LiMoO3 [R3c, No. 161] by DFT-PBEsol => net magnetic moment 0.00 μB/atom
Tl4SiO4 [I-4] by DFT-r2SCAN => net magnetic moment 0.00 μB/atom
ZnGa4As4Te [Imm2] by DFT-r2SCAN => net magnetic moment 0.00 μB/atom
Na4Nb4Mo5O27 [C2, No. 5] by DFT-r2SCAN => net magnetic moment 0.00 μB/atom
W2MoMn3B4 [Amm2, No. 38] by DFT-r2SCAN => net magnetic moment 0.00 μB/atom
Na2CaTiS4 [P2, No. 3] by DFT-r2SCAN => net magnetic moment 0.00 μB/atom
CsI3O2 [R-3m, No. 166] by r2SCAN+rVV10 => net magnetic moment 0.00 μB/atom
Ti2CCl2 [P-3m1, No. 164] by r2SCAN+rVV10 => net magnetic moment 0.00 μB/atom
VOBr [Pmmn, No. 59] by r2SCAN+rVV10 => net magnetic moment 0.00 μB/atom
La2IrAs [Fm-3m, No. 225] by optB86b-vdW => net magnetic moment 0.00 μB/atom
AgGaSiSe4 [I-4, No. 82] by DFT-r2SCAN => net magnetic moment 0.00 μB/atom
Li2SeCl6 [P-31m, No. 162] by r2SCAN+rVV10 => net magnetic moment 0.00 μB/atom